r²SCAN+rVV10 run on Pb3SnSe4(100) [I4/mmm, tetragonal], 6.1 Å film finished: electron affinity χ = 2.93 eV